Computed values

Compound  Space group  System  Method  Remark  Result
Cu$_{3}$AgRu$_{2}$  #38  -  DFT-PBEsol  -  cell volume per atom 13 Å³ per atom
β-SnLi  -  (001) surface plane, 10.7 Å slab  optPBE-vdW  doubtful: it includes the strain energy of another functional's geometry  γ$_{surf}$ 0.6 J/m2
As$_{2}$O$_{3}$ (arsenic trioxide)  #5  ultrathin sheet, 3L  r²SCAN+D3(BJ)  -  IP 6.1 eV
Al$_{2}$K$_{2}$SeS$_{3}$  #1  -  DFT-r2SCAN  -  50th-percentile optical transition energy 7.519 eV; alloy formation enthalpy from the C2/c parent compounds KAlS$_{2}$ and KAlSe$_{2}$ 1.615 meV per atom
Zn$_{3}$PtBa  #107  -  DFT-HSE06  doubtful: it includes the strain energy of another functional's geometry  formation energy from the elements -0.4 eV per atom
Zr$_{2}$Y$_{2}$N$_{3}$  #12  (001) surface plane, 11.1 Å slab  DFT-HSE06  -  density of states within about 0.2 eV of the Fermi energy 0.447 states/eV per atom
La8Rh5Ag  I-4  Ir substituting for Rh (site 2 of 2), 1 in 10  DFT-PBEsol  -  ΔE$_{sub}$ 0.0 eV
h-tungsten trioxide  #191  substitutional Ag impurity at the W site, with 16.7% silver  DFT-r2SCAN  doubtful: the moment doesn't fit the electron count, so bands are partly filled on this k-mesh  net μ$_{spin}$ per cell 1.222 μB; max. atomic spin moment m$_{s}$ 0.117 μB
In$_{2}$PSb  #11  (010) surface plane, 8.3 Å slab  DFT-PBEsol  doubtful  density of states within about 0.2 eV of the Fermi energy 0.364 states/eV per atom
PdHf$_{2}$H$_{2}$  #139  -  DFT-r2SCAN  -  cell volume per atom 12 Å³ per atom
Rh$_{5}$Lu$_{2}$B$_{4}$  #69  -  DFT-PBEsol  -  polycrystalline transverse sound velocity 3.052 km/s; Debye temperature (elastic) 431.8 K
AlB2-type titanium diboride  -  substitutional Li impurity at the Ti site, substituted fraction x = 1/8  DFT-PBEsol  -  ΔE$_{sub}$ 3.7 eV
Cu$_{2}$AgPS$_{4}$  #31  -  DFT-HSE06  -  calculated max. energy gap near E$_{F}$ 2.479 eV; calculated HOMO-LUMO energy gap ΔE$_{HL}$ 2.479 eV
Al$_{2}$Ga$_{2}$N$_{3}$P  #160  substitutional Ge impurity at the Al site (3-fold site), substituted fraction x = 1/8  DFT-HSE06  -  ΔE$_{sub}$ 3.9 eV
W$_{2}$SeTe$_{3}$  #26  ultrathin sheet, 3L  r²SCAN+rVV10  -  cleavage energy 0.4 J/m2
pyrite-type SiN$_{2}$  -  substitutional As impurity at the Si site, substituted fraction x = 1/8  DSH  doubtful: a hybrid seldom loses a moment, so this one has probably kept a false state from its start  calculated max. energy gap near E$_{F}$ 2.883 eV; calculated HOMO-LUMO energy gap ΔE$_{HL}$ 0.000 eV; net μ$_{spin}$ per cell 0.111 μB; max. atomic spin moment m$_{s}$ 0.023 μB
ScNaAs$_{2}$O$_{7}$  #5  neutral O vacancy (site 1 of 4), 33-atom supercell, referenced to the pure elements  MACE-MPA-0 (machine-learned potential)  -  E$_{f}$ 3.3 eV
Ta$_{2}$Zr$_{4}$Si$_{5}$  #12  -  DFT-r2SCAN  -  density of states within about 0.4 eV of the Fermi energy 0.428 states/eV per atom; G$_{Hill}$ 48.79 GPa; VRH Young's modulus 126.2 GPa; Poisson's ratio (Hill) 0.293; speed of sound (longitudinal, polycrystalline) 5.018 km/s; polycrystalline transverse sound velocity 2.715 km/s
wurtzite ZnO  P63mc  Ta substituting for Zn, 1 in 18  DFT-r2SCAN  -  ΔE$_{sub}$ 1.7 eV
Ir$_{5}$Ru$_{4}$  #139  (100) surface plane, 8.1 Å slab  DFT-HSE06  -  calculated E$_{g}$ 0.0 eV
AlWNbTi  #216  neutral Ti antisite on the W site, 32-atom supercell, referenced to the pure elements  DFT-r2SCAN  -  E$_{f}$ 0.5 eV
Bi$_{4}$Sc$_{5}$Se  -  (001)-oriented film, thickness ≈ 15 Å, indices referred to the ordered cell, As substituted for the outermost Bi  DFT-HSE06  -  calculated E$_{g}$ 0.0 eV
B2 CoAl  Pm-3m  Mn substituting for Al, 1 in 16  MS-PBEl  -  density of states within about 0.4 eV of the Fermi energy 0.376 states/eV per atom; spin polarisation near the Fermi level 47.23 %; net μ$_{spin}$ per cell 5.916 μB; max. atomic spin moment m$_{s}$ 3.400 μB
Ga$_{5}$CoSr  #123  -  rev-vdW-DF2  -  density of states within about 0.4 eV of the Fermi energy 0.435 states/eV per atom
InCo$_{4}$S$_{8}$  #216  -  DFT-PBEsol  -  calculated E$_{g}$ 0.0 eV
InCuCa  #189  (10$\bar{1}$0) surface plane, 19.1 Å slab  DFT (LDA)  doubtful  density of states within about 0.2 eV of the Fermi energy 0.549 states/eV per atom
AlGa$_{4}$As$_{3}$Sb$_{2}$  #160  (11$\bar{2}$0) surface plane, 4.1 Å slab  DFT-r2SCAN  -  γ$_{surf}$ 0.5 J/m2
rock-salt InN  Fm-3m  Pd substituting for In, 25% Pd  WC+SOC  doubtful: a missing or small moment may come from starting with too little spin, or none  calculated HOMO-LUMO energy gap ΔE$_{HL}$ 0.000 eV
Zr2AgSe4  I41/amd  Hf substituting for Zr, 1 in 8  DFT-r2SCAN  -  density of states within about 0.4 eV of the Fermi energy 0.428 states/eV per atom
Al$_{6}$Ti$_{12}$CN$_{5}$  #162  -  vdW-DF-cx  doubtful: it includes the strain energy of another functional's geometry  formation energy from the elements -1.2 eV per atom
AuSrAs  #187  (11$\bar{2}$0) surface plane, 4.4 Å slab  HSE12s  -  calculated minimum vertical band gap 0.485 eV
Ta$_{4}$SrO$_{11}$  #182  substitutional P impurity at the O site (site 2 of 3), substituted fraction x = 1/22  DFT-HSE06  -  c-axis length 12.28 Å; average nearest-neighbor distance at the 2-coordinate dopant site 2.422 Å; relative change in mean atomic volume 3.983 %